{"compound": "Bi2Pb7", "space_group": "P-31m, trigonal", "system": "-0.8% biaxial strain in the (0001) plane", "method": "DFT-r2SCAN", "density [g/cm³]": 11.09, "strain normal to the (0001) plane [%]": 0.656}
{"compound": "Np3Se4", "space_group": "I-43d, cubic", "system": "+1.2% uniaxial strain along [001]", "method": "DFT-PBEsol", "density [g/cm³]": 10.86, "mean distance to the nearest neighbour [Å]": 2.882, "shortest distance from Se to its first shell of neighbours [Å]": 2.878, "longest distance from Se to its first shell of neighbours [Å]": 3.269, "mean transverse strain [%]": -0.263}
{"compound": "Cu3In2", "space_group": "P-3m1", "method": "DFT-r2SCAN", "density [g/cm³]": 8.378, "mean distance to the nearest neighbour [Å]": 2.564, "lattice constant a [Å]": 4.234, "lattice constant c [Å]": 5.364, "mean distance from the Cu site to its first shell of neighbours [Å]": 2.664}
{"compound": "HfWMn4", "space_group": "P-3m1", "method": "DFT-r2SCAN", "density [g/cm³]": 12.50, "mean distance to the nearest neighbour [Å]": 2.476, "lattice constant a [Å]": 4.757, "lattice constant c [Å]": 7.893, "mean distance from the Hf site to its 16 nearest neighbours [Å]": 2.860}
{"compound": "LaSm3N4", "space_group": "Pm-3m", "system": "-1.2% uniaxial strain along [110]", "method": "DFT-PBEsol", "density [g/cm³]": 8.378, "mean distance to the nearest neighbour [Å]": 2.514, "shortest distance from Sm to its first shell of neighbours [Å]": 2.514, "longest distance from Sm to its first shell of neighbours [Å]": 2.532, "mean transverse strain [%]": 0.312}
{"compound": "HgCd3S3Te", "space_group": "P3m1", "method": "DFT-r2SCAN", "density [g/cm³]": 5.663, "mean distance to the nearest neighbour [Å]": 2.590, "lattice constant a [Å]": 4.290, "lattice constant c [Å]": 14.01, "mean distance from the Cd site to its 4 nearest neighbours [Å]": 2.645}
{"compound": "SnMgAg2STe3", "space_group": "Cc, monoclinic", "method": "DFT-r2SCAN", "density [g/cm³]": 5.199, "mean distance to the nearest neighbour [Å]": 2.605, "lattice constant a [Å]": 12.34, "lattice constant b [Å]": 8.981, "lattice constant c [Å]": 8.919, "β of the conventional cell [°]": 90.82}
{"compound": "Sc2SnSe2Te2", "space_group": "C2, monoclinic", "system": "C2 order", "method": "DFT-r2SCAN", "density [g/cm³]": 5.181, "mean distance to the nearest neighbour [Å]": 2.754, "lattice constant a [Å]": 8.371, "lattice constant b [Å]": 11.62, "lattice constant c [Å]": 8.193, "β of the conventional cell [°]": 90.76}
{"compound": "TiZrSi", "space_group": "Pnma, orthorhombic", "method": "DFT-r2SCAN", "density [g/cm³]": 5.231, "mean distance to the nearest neighbour [Å]": 2.659, "lattice constant a [Å]": 6.895, "lattice constant b [Å]": 3.760, "lattice constant c [Å]": 8.189, "mean distance from the Ti site to its 4 nearest neighbours [Å]": 2.622}
{"compound": "Pb2CaSe3", "space_group": "I4/mmm, tetragonal", "method": "DFT-HSE06", "density [g/cm³]": 6.719, "mean distance to the nearest neighbour [Å]": 3.002, "lattice constant a [Å]": 4.318, "lattice constant c [Å]": 18.33, "mean distance from the Se site to its 6 nearest neighbours [Å]": 3.054}
{"compound": "FeNaRb2H6", "space_group": "P-3m1, trigonal", "method": "DFT-PBEsol", "density [g/cm³]": 2.534, "mean distance to the nearest neighbour [Å]": 1.915, "lattice constant a [Å]": 5.913, "lattice constant c [Å]": 5.538, "mean distance from the Fe site to its 6 nearest neighbours [Å]": 1.607}
{"compound": "Cd2Sn2PbTe5", "space_group": "I4mm, tetragonal", "method": "DFT-r2SCAN", "density [g/cm³]": 6.968, "mean distance to the nearest neighbour [Å]": 3.061, "lattice constant a [Å]": 4.466, "lattice constant c [Å]": 31.25, "mean distance from the Cd site to its 6 nearest neighbours [Å]": 3.114}
{"compound": "Mn2WNb", "space_group": "Pm-3m, cubic", "method": "DFT-r2SCAN", "density [g/cm³]": 11.74, "mean distance to the nearest neighbour [Å]": 2.591, "lattice constant a [Å]": 6.026}
{"compound": "SrBi2S4", "space_group": "R-3m", "method": "r²SCAN+D3(BJ)", "density [g/cm³]": 5.684, "mean distance to the nearest neighbour [Å]": 2.826, "lattice constant a [Å]": 4.088, "lattice constant c [Å]": 38.38, "shortest distance from Bi to another atom [Å]": 2.734}
{"compound": "AlPt4", "space_group": "I4/m, tetragonal", "method": "DFT-r2SCAN", "density [g/cm³]": 17.84, "mean distance to the nearest neighbour [Å]": 2.723, "lattice constant a [Å]": 6.148, "lattice constant c [Å]": 3.975, "mean distance from the Pt site to its 12 nearest neighbours [Å]": 2.771}
{"compound": "Hf2NbTe6", "space_group": "C2/m", "method": "r²SCAN+D3(BJ)", "density [g/cm³]": 7.505, "mean distance to the nearest neighbour [Å]": 2.839, "lattice constant a [Å]": 17.82, "lattice constant b [Å]": 3.849, "lattice constant c [Å]": 8.288, "β of the conventional cell [°]": 108.9}
{"compound": "In3Hg2Li3Se8", "space_group": "P-4, tetragonal", "method": "DFT-r2SCAN", "density [g/cm³]": 5.357, "mean distance to the nearest neighbour [Å]": 2.577, "lattice constant a [Å]": 6.047, "lattice constant c [Å]": 11.85, "mean distance from the Li site to its 4 nearest neighbours [Å]": 2.555}
{"compound": "CdTa8", "space_group": "I4/mmm, tetragonal", "method": "DFT-r2SCAN", "density [g/cm³]": 15.71, "mean distance to the nearest neighbour [Å]": 2.844, "lattice constant a [Å]": 9.786, "lattice constant c [Å]": 3.443, "mean distance from the Cd site to its 14 nearest neighbours [Å]": 3.094}
{"compound": "Ga2AlSb2P", "space_group": "Imm2", "method": "DFT-r2SCAN", "density [g/cm³]": 4.729, "mean distance to the nearest neighbour [Å]": 2.469, "lattice constant a [Å]": 4.180, "lattice constant b [Å]": 12.55, "lattice constant c [Å]": 5.904, "mean distance from the Sb site to its 4 nearest neighbours [Å]": 2.643}
{"compound": "ScSb2O4Cl", "space_group": "P4/mmm", "method": "DFT-r2SCAN", "density [g/cm³]": 5.487, "mean distance to the nearest neighbour [Å]": 2.288, "lattice constant a [Å]": 3.681, "lattice constant c [Å]": 8.664, "mean distance from the Sc site to its 8 nearest neighbours [Å]": 2.250}
{"compound": "MoTaS2Te2", "space_group": "P3m1, trigonal", "method": "r²SCAN+D3(BJ)", "density [g/cm³]": 7.495, "mean distance to the nearest neighbour [Å]": 2.578, "lattice constant a [Å]": 3.392, "lattice constant c [Å]": 26.52, "mean distance from the Mo site to its 6 nearest neighbours [Å]": 2.516}
{"compound": "In7LiBa2", "space_group": "P-4m2, tetragonal", "method": "DFT-r2SCAN", "density [g/cm³]": 6.110, "mean distance to the nearest neighbour [Å]": 3.068, "lattice constant a [Å]": 4.882, "lattice constant c [Å]": 12.37, "mean distance from the Li site to its 4 nearest neighbours [Å]": 2.920}
{"compound": "Ga2SbNAs2", "space_group": "P3m1, trigonal", "method": "DFT-r2SCAN", "density [g/cm³]": 5.864, "mean distance to the nearest neighbour [Å]": 2.224, "lattice constant a [Å]": 3.381, "lattice constant c [Å]": 24.32}
{"compound": "InRhRuHf", "space_group": "P4/nmm, tetragonal", "method": "DFT-r2SCAN", "density [g/cm³]": 12.50, "mean distance to the nearest neighbour [Å]": 2.767}
{"compound": "Sn3Sr8GeP8", "space_group": "P1, triclinic", "method": "DFT-PBEsol", "density [g/cm³]": 4.302, "mean distance to the nearest neighbour [Å]": 2.677, "lattice constant a [Å]": 7.240, "lattice constant b [Å]": 8.393, "lattice constant c [Å]": 9.057, "mean distance from the Sr site to its first shell of neighbours [Å]": 3.239}
{"compound": "CuBC4N4", "space_group": "P-43m", "system": "+2% biaxial strain in the (110) plane", "experimental value": "unstrained CuBC4N4 (P-43m): density = 1.849 g/cm³ (from X-ray cell)", "method": "DFT-HSE06", "density [g/cm³]": 1.819, "mean distance to the nearest neighbour [Å]": 1.280, "shortest distance from C to its first shell of neighbours [Å]": 1.152, "longest distance from C to its first shell of neighbours [Å]": 1.153, "strain normal to the (110) plane [%]": -2.791}
{"compound": "LuS2", "space_group": "P21/c, monoclinic", "method": "DFT-PBEsol", "density [g/cm³]": 7.208, "mean distance to the nearest neighbour [Å]": 2.520, "lattice constant a [Å]": 7.690, "lattice constant b [Å]": 3.764, "lattice constant c [Å]": 7.612, "β of the conventional cell [°]": 90.04}
{"compound": "Al2NaAgTe4", "space_group": "I-4, tetragonal", "method": "DFT-PBEsol", "density [g/cm³]": 4.544, "mean distance to the nearest neighbour [Å]": 2.688, "lattice constant a [Å]": 6.582, "lattice constant c [Å]": 11.73, "mean distance from the Na site to its 4 nearest neighbours [Å]": 2.972}
{"compound": "strontium manganite", "space_group": "R-3c, rhombohedral", "method": "DFT-HSE06", "remark": "not the ground state", "density [g/cm³]": 5.823, "mean distance to the nearest neighbour [Å]": 2.036, "lattice constant a [Å]": 5.359, "lattice constant c [Å]": 13.11, "mean distance from the Mn site to its 6 nearest neighbours [Å]": 1.896}
{"compound": "Au2GeTe3", "space_group": "Imm2, orthorhombic", "method": "DFT-r2SCAN", "density [g/cm³]": 7.722, "mean distance to the nearest neighbour [Å]": 2.670, "lattice constant a [Å]": 4.504, "lattice constant b [Å]": 13.12, "lattice constant c [Å]": 6.182, "mean distance from the Au site to its 4 nearest neighbours [Å]": 2.715}
{"compound": "RuTiP2O8", "space_group": "Amm2, orthorhombic", "method": "DFT-r2SCAN", "density [g/cm³]": 3.084, "mean distance to the nearest neighbour [Å]": 1.678, "lattice constant a [Å]": 6.269, "lattice constant b [Å]": 3.714, "lattice constant c [Å]": 15.68, "mean distance from the P site to its 6 nearest neighbours [Å]": 2.467}
{"compound": "RuAgPtNiAl4", "space_group": "Pmmm", "method": "DFT-PBEsol", "density [g/cm³]": 8.685, "mean distance to the nearest neighbour [Å]": 2.576, "lattice constant a [Å]": 3.055, "lattice constant b [Å]": 5.971, "lattice constant c [Å]": 5.982, "mean distance from the Ru site to its 8 nearest neighbours [Å]": 2.543}